Computed values

With r2SCAN+rVV10 with HSE06 band edges, we obtain for an interstitial H atom in rhombohedral BiI3 (space group R-3, rhombohedral) (under the most favorable growth conditions for the defect) (remark: further charges may be stable) a formation energy (EF = Eg/2) of 1.71 eV.
With r2SCAN with HSE06 band edges, we obtain for a Be vacancy defect in tetragonal Cu2BeSiS4 (space group I-42m, tetragonal) (under the most favorable growth conditions for the defect) (remark: further charges may be stable) a formation energy (EF = Eg/2) of 0.11 eV.
Calculations on a La-on-Ca substitution in rhombohedral SrCa8As6 (space group R-3, rhombohedral) (on the 6c site with fractional coordinates (0, 0, 0.33)) with r2SCAN+rVV10 with HSE06 band edges (remark: further charges may be stable) yield an unpaired-electron count n_unp at a net charge of +1 of 0.00 and an unpaired-electron count n_unp at a net charge of 0 of 1.
With DFT (r2SCAN), we obtain for a neutral Ca vacancy in CrB-type CaSi (space group Cmcm) (Ca-rich) a defect formation enthalpy ΔHf of 2.16 eV.